Calculated properties

Calculations on Zn substituting for Co at the Σ11 (113)[1-10] symmetric tilt grain boundary in fluorite CoSi2 (substituting for Co 3.6 Å from the boundary plane, one solute atom per 0.94 nm²) with r2SCAN meta-GGA (remark: not checked against measurements) yield an E<sub>seg</sub> relative to a substitutional site in bulk CoSi<sub>2</sub> (negative if bound) of -0.05 eV.